DFT results

| Formula | Space group | Case | Theory | Remark | Surface energy per unit area [J m⁻²] |
|---|---|---|---|---|---|
| (110)-oriented MnTiVW surface | F-43m | film 6.4 angstroms in thickness | MACE-MPA-0 (machine-learned potential) | - | 2.39 |
| (010)-oriented Ca2MgS3 surface | Immm | film 13.8 angstroms in thickness | HISS | doubtful: it includes the strain energy of another functional's geometry | 0.43 |
| (100)-oriented IrRuSi2Sr surface | I-4m2 | film 6.2 angstroms in thickness | HSEsol | doubtful: it includes the strain energy of another functional's geometry | 2.07 |
| (11-20)-oriented Mo3Ru4W surface | P-6m2 | film 6.9 angstroms in thickness | PBEsol | - | 3.08 |
| chalcopyrite AgGaS2 | I-42d | (110) surface, 8.0 Å film | r²SCAN | doubtful: it includes the strain energy of another functional's geometry | 0.44 |
| (100)-oriented Au2K2Te4Th surface | C2/m | film 8.1 angstroms in thickness | PET-OMat-S (machine-learned potential) | doubtful: the cell's symmetry or starting geometry may have kept it from a lower structure | 0.16 |
| (110)-oriented Ir5V4W surface | P4/mmm | film 7.7 angstroms in thickness | r²SCAN | - | 3.38 |
| (100)-oriented Ba4LaO5 surface | I4 | film 8.5 angstroms in thickness | PBEsol | - | 0.51 |
| (110)-oriented O8SrV3 surface | C2/m | film 4.7 angstroms in thickness | HSE06 | doubtful: it includes the strain energy of another functional's geometry | 0.38 |
| (11-20)-oriented HfN2Ti surface | P6_3/mmc | film 7.7 angstroms in thickness | PET-OMAD-S (machine-learned potential) | - | 2.65 |
| WN2 | P6422 | (10-11) surface, 11.9 Å film | HISS+SOC | doubtful: it includes the strain energy of another functional's geometry | 1.81 |
| (100)-oriented HKPd surface | Cmcm | film 10.9 angstroms in thickness | LDA | doubtful: it includes the strain energy of another functional's geometry | 0.34 |
| (110)-oriented Ir8Ta surface | I4/mmm | film 11.6 angstroms in thickness | MS-PBEl | doubtful: it includes the strain energy of another functional's geometry | 3.11 |
| (10-10)-oriented Ga3PdSc2 surface | P6_3/mmc | film 13.7 angstroms in thickness | HSE06 | doubtful: it includes the strain energy of another functional's geometry | 1.22 |
| (110)-oriented N5Sc6 surface | C2/m | film 9.1 angstroms in thickness | HSE06 | doubtful: it includes the strain energy of another functional's geometry | 2.22 |
| (100)-oriented Ag2CuSnTe4 surface | I-42m | film 12.2 angstroms in thickness | HSE06 | doubtful: it includes the strain energy of another functional's geometry | 0.40 |
| (101)-oriented Ni8P surface | I4/mmm | film 9.4 angstroms in thickness | r²SCAN | doubtful | 2.35 |
| (001)-oriented CuO6Ta2 surface | P-1 | film 17.8 angstroms in thickness | r2SCAN+D3(BJ)-ATM | not the ground state | 1.54 |
| (100)-oriented CuTi5 surface | Cmmm | film 4.0 angstroms in thickness | HSE12 | doubtful: it includes the strain energy of another functional's geometry | 1.72 |
| (001)-oriented Co5FeGa6 surface | Immm | film 12.0 angstroms in thickness | MACE-MPA-0 (machine-learned potential) | - | 1.53 |
| (100)-oriented Ca2Pd6Sb surface | C2/m | film 19.0 angstroms in thickness | PET-MAD-S 1.6 (machine-learned potential) | - | 1.19 |
| (100)-oriented AgBGeO4 surface | I-4 | film 9.7 angstroms in thickness | PBEsol | - | 1.22 |
| (010)-oriented Al3CoCu2Sc2Zr surface | Amm2 | film 17.0 angstroms in thickness | r²SCAN | - | 1.62 |
| Zr3S | I-4 | (110) surface, 15.2 Å film | PBEsol | - | 1.70 |